* L12 CrPd3, uniaxial [001] strain of -0.5%: r2SCAN+rVV10 V/N 15 Å³/atom